L21 Co2CrIn: theory against experiment

Net moment. Calculations give 0 μB/atom with r²SCAN, 0.778 μB/atom with GGA-PBEsol, 0.785 μB/atom with PBEsol+SOC, 0.859 μB/atom with r2SCAN+rVV10, 0.801 μB/atom with BEEF-vdW, 0.771 μB/atom with DFT-LDA and 0.784 μB/atom with WC. Measurements give 0.295 μB (saturation moment per atom, at 4.2 or 5 K) and 0.275 μB (saturation moment per atom, Heusler).

Lattice constant a. Calculations give 5.884 Å with GGA-PBEsol and 5.939 Å with r²SCAN. Experiment gives 6.06 Å (298 K) and 6.06 Å (Heusler).